Computed values

| Formula | System | Theory | Remark | ²⁵Mg isotropic hyperfine coupling constant [MHz] | Anisotropic ²⁵Mg hyperfine coupling constant b (A∥ = a + 2b) [MHz] |
|---|---|---|---|---|---|
| magnesium oxide | magnesium-site vacancy next to a substitutional nitrogen impurity at the oxygen site, charge 0, spin 1/2, about Cs symmetry, nucleus: Mg with 5 O at 2.03 to 2.16 Å and 1 N at 2.21 Å, 2.21 Å from the atom with the most spin, mean of 2 alike | r²SCAN on HSE06 geometries | this charge is never the stable one; the isotropic part lacks core polarization | 2.90 | -0.12 |